Calculated properties

formula & symmetry & theory & real part of the dielectric constant at a wavelength of 633 nm & imaginary part of the dielectric constant at a wavelength of 633 nm \\
\hline
Ni$_5$SnAs & P4/mmm, No. 123 & r2SCAN & -6.6 & 18 \\
ScPt$_2$Si$_3$ & C2/m, No. 12 & r2SCAN & 10 & 16 \\
MgSc$_4$Se$_5$ & I4/m, No. 87 & r2SCAN & -2.4 & 2.2 \\
Mg3Rh2Cu & Cmmm & r2SCAN & -8.1 & 16 \\
Sc$_4$Pt$_3$Cu & R-3m, No. 166 & r2SCAN & -5.5 & 6.3 \\
RuSi & Pnma, No. 62 & r2SCAN & 8.3 & 16 \\
Sc$_4$IrZn & F-43m, No. 216 & r2SCAN & 6.1 & 27 \\
In$_2$Ga & I4/mcm, No. 140 & r2SCAN & -42 & 20 \\